Computed values

compound	system	functional	remark	result
amorphous oxide with a metal composition of In:Ga:Zn = 2:3:1	O atom (bonded to 1 In and 2 Ga; 2.60 Å from the defect) at an O vacancy holding one H (charge +1; as H on metal; the missing O was bonded to 2 In and 2 Ga; nearest metals Ga at 1.9 Å, Ga at 2.2 Å, In at 2.4 Å, In at 2.4 Å and Zn at 3.5 Å)	LAK on r2SCAN geometries	such values missed their lab check; a learned potential made the glass	¹⁷O C_Q 3.93 MHz
amorphous gallium-zinc oxide (5:1 Ga:Zn)	O atom (bonded to 3 Ga; 3.04 Å from the defect) at an O vacancy (charge 0; the missing O was bonded to 2 Ga and 1 Zn; nearest metals Ga at 1.6 Å, Ga at 1.6 Å, Zn at 2.3 Å, Ga at 2.9 Å and Ga at 3.2 Å)	HSE06 on r2SCAN geometries	such values missed their lab check; a learned potential made the glass	¹⁷O C_Q 6.15 MHz
amorphous indium-gallium oxide (1:1 In:Ga)	O atom (bonded to 2 In and 1 Ga at 1.82 to 2.10 Å), quenched, defect-free, sample ID 8	LAK on r2SCAN geometries	such values missed their lab check; a learned potential made the glass	¹⁷O C_Q 4.29 MHz
amorphous oxide with a metal composition of In:Ga:Zn = 1:2:1	O atom (bonded to 2 Ga and 1 Zn; 3.79 Å from the defect) at an O vacancy (charge +2; the missing O was bonded to 1 In, 1 Ga and 1 Zn; nearest metals Zn at 2.5 Å, In at 2.8 Å, Ga at 2.9 Å, Ga at 3.2 Å and Zn at 3.3 Å)	HSE06 on r2SCAN geometries	such values missed their lab check; a learned potential made the glass	¹⁷O C_Q 5.57 MHz
amorphous oxide with a metal composition of In:Ga:Zn = 2:1:2	O atom (bonded to 1 In, 1 Ga and 2 Zn; 3.02 Å from the defect) at an O vacancy (charge 0; the missing O was bonded to 2 In and 1 Ga; nearest metals In at 1.5 Å, In at 2.0 Å, Ga at 2.1 Å, Ga at 3.2 Å and Zn at 3.4 Å)	LAK on r2SCAN geometries	such values missed their lab check; a learned potential made the glass	¹⁷O C_Q 1.54 MHz
amorphous In-Ga oxide (In:Ga = 2:1)	O atom (bonded to 1 In and 2 Ga; 3.82 Å from the defect) at an O vacancy (charge 0; the missing O was bonded to 1 In and 2 Ga; nearest metals Ga at 1.5 Å, In at 2.1 Å, Ga at 2.1 Å, In at 3.0 Å and In at 3.5 Å)	r²SCAN	such values missed their lab check; a learned potential made the glass	¹⁷O C_Q 5.98 MHz; quadrupole asymmetry parameter η 0.45
amorphous indium-zinc oxide (1:5 In:Zn)	O atom (bonded to 4 Zn; 3.74 Å from the defect) at interstitial H (charge -1; as a hydroxyl; nearest metals Zn at 2.5 Å, Zn at 2.6 Å, Zn at 2.6 Å, Zn at 2.7 Å and In at 2.7 Å)	HSE06 on r2SCAN geometries	such values missed their lab check; a learned potential made the glass; it may ionize in a larger cell; metals trap two of the electrons, and in HSE06 such forms are almost never as stable as charge +1; includes a lasting rearrangement of the glass	¹⁷O C_Q -2.14 MHz
amorphous InGaZnO4 of low density (5.24 g/cm³)	O atom (neighbours Ga at 1.84 Å (which has 4 O), Zn at 1.91 Å (4 O), Zn at 1.97 Å (5 O), In at 2.63 Å (4 O); H at 2.05 Å; 2.05 Å from the defect) at an O vacancy with one H 3.1 Å away (charge -1; as H on metal; the missing O was bonded to 1 In, 2 Ga and 1 Zn; the metals nearest to the vacant site are Zn at 1.6 Å, In at 2.0 Å, Ga at 2.3 Å, In at 3.2 Å and Ga at 3.4 Å)	LAK on r2SCAN geometries	such values missed their lab check; a learned potential made the glass; it may ionize in a larger cell; metals trap two of the electrons, and in HSE06 such forms are almost never as stable as charge +1; the sign means little, as η is near 1	¹⁷O C_Q 2.84 MHz; quadrupole asymmetry parameter η 0.95
amorphous indium-zinc oxide (5:1 In:Zn)	O atom (bonded to 2 In and 1 Zn; to 3 In and 1 Zn without the defect; 2.61 Å from the defect) at interstitial H (charge +1; as a hydroxyl; nearest metals In at 2.6 Å, In at 2.7 Å, In at 2.8 Å, In at 2.9 Å and In at 3.0 Å)	LAK on r2SCAN geometries	such values missed their lab check; a learned potential made the glass	¹⁷O C_Q 3.15 MHz
amorphous oxide with a metal composition of In:Ga:Zn = 10:1:1	O atom (neighbours Ga at 1.92 Å (which has 3 O), In at 2.10 Å (6 O), In at 2.12 Å (6 O); 3.14 Å from the defect) at an O vacancy with one H 3.3 Å away (charge -1; as H on metal; the missing O was bonded to 2 Ga and 1 Zn; the metals nearest to the vacant site are Ga at 1.6 Å, In at 2.0 Å, Ga at 2.2 Å, Zn at 3.3 Å and In at 3.7 Å)	r²SCAN	such values missed their lab check; a learned potential made the glass; it may ionize in a larger cell; metals trap two of the electrons, and in HSE06 such forms are almost never as stable as charge +1; includes a lasting rearrangement of the glass	¹⁷O C_Q 2.99 MHz; quadrupole asymmetry parameter η 0.70
amorphous In-Ga-Zn oxide (In:Ga:Zn = 3:1:1)	O atom (bonded to 1 In, 2 Ga and 1 Zn; to 1 In and 2 Ga without the defect; 2.42 Å from the defect) at an O vacancy holding two H (charge 0; as two H on metals; the missing O was bonded to 2 In and 1 Ga; nearest metals In at 1.8 Å, Ga at 2.0 Å, In at 2.9 Å, Zn at 3.1 Å and In at 3.3 Å)	r²SCAN	such values missed their lab check; a learned potential made the glass; includes a lasting rearrangement of the glass	¹⁷O C_Q 3.97 MHz; quadrupole asymmetry parameter η 0.59
amorphous gallium-zinc oxide (1:1 Ga:Zn)	O atom (bonded to 1 Ga and 3 Zn; 2.92 Å from the defect) at an O vacancy holding one H (charge -1; as H on metal; the missing O was bonded to 1 Ga and 3 Zn; nearest metals Ga at 1.8 Å, Zn at 2.6 Å, Zn at 2.6 Å, Zn at 2.7 Å and Ga at 2.8 Å)	r²SCAN	such values missed their lab check; a learned potential made the glass; metals trap two of the electrons; includes a lasting rearrangement of the glass	¹⁷O C_Q 3.67 MHz; quadrupole asymmetry parameter η 0.74